Calculated properties

Substitutional Cr (Cr_C) in cubic diamond (carbon) (charge -1, spin 1/2, about D2d symmetry, nucleus: C with 4 C at 1.54 to 1.56 Å, 2.96 Å from the atom with the most spin, mean of 4 alike) was studied in r2SCAN on HSE06 geometries (remark: in a test radical the isotropic part was over 25% off the all-electron value), where its isotropic ¹³C hyperfine coupling a equals 0.31 MHz and its axial ¹³C hyperfine coupling b (A∥ = a + 2b) equals 0.87 MHz.
Within HSE06, B on C's site next to Be on Si's site in 4H-SiC [P63mc] (4H polytype, charge -2, spin 1/2, on the hexagonal site of Si and the quasi-cubic site of C, about Cs symmetry, nucleus: C with 4 Si at 1.87 to 1.91 Å, 3.07 Å from the atom with the most spin, mean of 2 alike) is found to have an isotropic ¹³C hyperfine coupling a of 16.3 MHz, an axial ¹³C hyperfine coupling b (A∥ = a + 2b) of 3.89 MHz, a net spin on the atom (in its Voronoi cell) of 0.036 electrons, a net s spin on the atom (in its PAW sphere) of 0.003 electrons and a net p spin on the atom (in its PAW sphere) of 0.021 electrons.